First-principles data

Within r2SCAN, Al2Ga2Sr2TeS7 (space group Cm) (+2.4% uniaxial strain along [100]) is found to have a mean transverse normal strain of -0.473 %.
Ge3C (space group R3m) (-1.5% uniaxial strain along [11-20]) was studied in r2SCAN, where its mean transverse normal strain equals 0.336 %.
rhombohedral lanthanum ferrite (-2% uniaxial strain along [0001]) was studied in r2SCAN, where its mean transverse normal strain equals 0.451 %.
Within r2SCAN, lead metatantalate (space group P4/mmm) (+1.5% uniaxial strain along [001]) is found to have a mean transverse normal strain of -0.381 %.